Simulation summary

CdZn4SeTe4 in R3m, (11-20) surface, 4.3 Å film
functional: DFT-r2SCAN
E_vac − E_CBM: 2.99 eV

KCN6O2 in P-1, (010) face, 12.1-Å-thick slab
functional: DFT-r2SCAN
E_vac − E_CBM: 3.29 eV

BiKSe2 in R3m, (11-20) face, 8.4-Å-thick slab
functional: DFT-PBEsol
E_vac − E_CBM: 2.81 eV

InGaS2Se in Cmc21, sheet, 3 layers
functional: r2SCAN+D3(BJ)-ATM
E_vac − E_CBM: 4.58 eV

Cs4IrO4 in C2/m, (010) surface, 13.3 Å film
functional: DFT-HSE06
E_vac − E_CBM: 1.89 eV

AlZrTaO6 in P42nm, (100) surface, 7.0 Å film
functional: DFT-r2SCAN
E_vac − E_CBM: 4.32 eV

ThCuAsO in P4/nmm, (100) surface, 3.9 Å film
functional: DFT-HSE06
E_vac − E_CBM: 3.50 eV

ilmenite TiNiO3, (11-20) face, 10.0-Å-thick slab
functional: DFT-r2SCAN
remark: not the ground state
E_vac − E_CBM: 5.00 eV

SnGe5 in Cmc21, (100) face, 12.3 Å layer with hydrogen surface passivation
functional: DFT-HSE06
E_vac − E_CBM: 3.22 eV

W2Se3Te, S_{Se} center (site 1 of 3) in a sheet, 8.33% S-doped
functional: DFT (LDA)
remark: doubtful
E_vac − E_CBM: 5.28 eV

Ti2La2O7 in C2/m, (110) face, 5.8-Å-thick slab
functional: DFT-PBEsol
E_vac − E_CBM: 2.45 eV

MnC2O6 in R-3, sheet, 2 monolayers
functional: MS-B86bl
E_vac − E_CBM: 5.59 eV